Calculated properties

Q: What does transition-state theory on HSE06-D3(BJ)//r2SCAN+rVV10 give for the reaction O-H* + HfCl4 → O-HfCl3* + HCl at a full inhibitor layer of methanethiol (bound by MeSH + OH* → CH3S* + H2O; 3.3 per nm²), less one molecule per cell, on amorphous HfO2 surface bearing 6.7 OH groups per nm² (1.19 nm² surface unit cell, gas-phase pressure of 10 Pa) (remark: not checked against measurements; from a constrained structure, not a true saddle; one patch of a glass that a learned potential made; with estimated vibrations)?
A: The log10 of the net turnover frequency in s⁻¹ at 150 °C, neglecting competing reactions is 0.0, the log10 of the net turnover frequency in s⁻¹ at 250 °C, neglecting competing reactions is 2.4 and the log10 of the net turnover frequency in s⁻¹ at 350 °C, neglecting competing reactions is 3.8.